Calculated properties

PBEsol run on monoclinic Sc₃AsTe₂ in C2/c, neutral scandium vacancy (site 1 of 2), 36-atom cell finished: mean density of states in a window of roughly ±0.4 eV centred on E_F = 0.480 states/eV per atom
optB86b-vdW run on trigonal W₃Nb₂Si₃C₈ in P3m1 finished: mean density of states in a window of roughly ±0.4 eV centred on E_F = 0.459 states/eV per atom
HSE06 run on rhombohedral Ga₄InAsSb₄ in R3m, neutral gallium self-interstitial, 30-atom cell finished: mean density of states in a window of roughly ±0.4 eV centred on E_F = 0.144 states/eV per atom
r2SCAN run on ZrGe in Pnma, As substituting for Ge, 1 in 16 finished: mean density of states in a window of roughly ±0.4 eV centred on E_F = 0.315 states/eV per atom
v2-sregTM run on trigonal MoZr₃Hf₂N₆ in P31m, neutral molybdenum antisite on the hafnium site, 36-atom cell finished: mean density of states in a window of roughly ±0.4 eV centred on E_F = 0.381 states/eV per atom
HSE03 run on cubic VHf₃C₄ in Pm3̄m finished: mean density of states in a window of roughly ±0.4 eV centred on E_F = 0.262 states/eV per atom
PBEsol run on hexagonal GaRhU in P6̄2m, lead atom occupying a gallium lattice site, 11.1% Pb finished: mean density of states in a window of roughly ±0.4 eV centred on E_F = 1.713 states/eV per atom, spin polarisation of the electronic states near the Fermi level = 56.22 %, net spin magnetic moment per cell = 15.44 Bohr magnetons, largest local magnetic moment (spin contribution) = 1.625 Bohr magnetons
HISS run on tetragonal Al₂Pd₂La in P4/nmm finished: mean density of states in a window of roughly ±0.4 eV centred on E_F = 0.571 states/eV per atom
PBEsol run on orthorhombic Bi₄La₅Sb in Immm finished: mean density of states in a window of roughly ±0.4 eV centred on E_F = 0.222 states/eV per atom
r2SCAN+SOC run on trigonal Mo₅WTa₂N₈ in P3m1, vanadium atom occupying a molybdenum lattice site (site 4 of 5), 20% V finished: mean density of states in a window of roughly ±0.4 eV centred on E_F = 0.330 states/eV per atom
HSE12 run on trigonal Y₃GeTe₂ in P3̄m1, neutral hydrogen interstitial defect, 24-atom cell finished: mean density of states in a window of roughly ±0.4 eV centred on E_F = 0.251 states/eV per atom
HSE06 run on cubic Fe₃Sr₄LiO₁₂ in Im3̄m finished: mean density of states in a window of roughly ±0.4 eV centred on E_F = 0.249 states/eV per atom, largest local magnetic moment (spin contribution) = 2.928 Bohr magnetons
PBEsol run on hexagonal Mo₅Ta₂C₃N₄ in P6̄m2 finished: mean density of states in a window of roughly ±0.4 eV centred on E_F = 0.408 states/eV per atom, G_H = 205.9 GPa, aggregate Young's modulus Y (VRH) = 518.2 GPa, C11 = 634.9 GPa, C12 = 191.2 GPa, C13 = 194.2 GPa
r2SCAN run on cubic AgSr₄ in Pm3̄m, neutral nitrogen interstitial defect, 35-atom cell finished: mean density of states in a window of roughly ±0.4 eV centred on E_F = 0.904 states/eV per atom
r2SCAN+SOC run on tetragonal AlSc₂YC in P4/mmm, neutral aluminum self-interstitial, 30-atom cell finished: mean density of states in a window of roughly ±0.4 eV centred on E_F = 0.342 states/eV per atom
PBEsol run on orthorhombic Ni₄Co₂TaTi in Pmm2 finished: mean density of states in a window of roughly ±0.4 eV centred on E_F = 0.957 states/eV per atom, spin polarisation of the electronic states near the Fermi level = -34.59 %, largest local magnetic moment (spin contribution) = 1.049 Bohr magnetons
optB88-vdW run on tetragonal Pd₉Ti₂Y in P4/mmm finished: mean density of states in a window of roughly ±0.4 eV centred on E_F = 0.314 states/eV per atom
r2SCAN+SOC run on monoclinic ordered Ta₁.₂₅Nb₀.₇₅N₃ in Pm (remark: doubtful: the cells may differ in a second way, such as a distortion that only some of them made, so their differences needn't come from the stated change) finished: mean density of states in a window of roughly ±0.4 eV centred on E_F = 0.236 states/eV per atom
HISS run on tetragonal Cr₅CuSe₈ in I4̄m2 finished: mean density of states in a window of roughly ±0.4 eV centred on E_F = 0.173 states/eV per atom, spin polarisation of the electronic states near the Fermi level = 69.70 %, largest local magnetic moment (spin contribution) = 3.551 Bohr magnetons
PBEsol run on monoclinic Co₂Nb₂TiHfSi₄ in Cm finished: mean density of states in a window of roughly ±0.4 eV centred on E_F = 0.611 states/eV per atom, ΔH_mix relative to HfNbCoSi₂ (C2/m) and TiNbCoSi₂ (C2/m) = 3.933 meV atom⁻¹
HISS run on Zr2Pd9Ge in P4/mmm finished: mean density of states in a window of roughly ±0.4 eV centred on E_F = 0.164 states/eV per atom
HSE06 run on Sr2AuAl7 in P4mm finished: mean density of states in a window of roughly ±0.4 eV centred on E_F = 0.252 states/eV per atom
r2SCAN run on CaRh3Ga2 in P6/mmm finished: mean density of states in a window of roughly ±0.4 eV centred on E_F = 0.532 states/eV per atom
LDA run on fluorite-type Sn₂Pt, iron atom occupying a tin lattice site, 1 in 16 finished: mean density of states in a window of roughly ±0.4 eV centred on E_F = 0.444 states/eV per atom, spin polarisation of the electronic states near the Fermi level = -19.64 %, net spin magnetic moment per cell = 3.497 Bohr magnetons, largest local magnetic moment (spin contribution) = 3.108 Bohr magnetons